formula; space group; theory; enthalpy of formation [eV per atom]
Cs₂Pt(CO₃)₂; C2/m; r²SCAN; -1.51
YRuBN; P4/nmm; r²SCAN; -1.11
Na₂P₃; Fmmm; r²SCAN; -0.43
Ba₈PtO₂; C2/m; r2SCAN+rVV10; -1.20
LaZnAl3; I4mm; r²SCAN; -0.47
Ni₄Cu₃Zn₂; C2/m; r²SCAN; -0.08
MnNiPt₃; Cmcm; r²SCAN; -0.40
Ba₂Pt₆ZnAs; C2/m; r²SCAN; -0.70
Pd₂Ag₂Ga₇; C2/m; r²SCAN; -0.17
Sc₁₁Ni₄Zn₉; Cmmm; r²SCAN; -0.44
Li₄RaP₂; R3̄m; r²SCAN; -0.89
La₃BiS₆; Cmc2₁; r2SCAN+rVV10; -1.97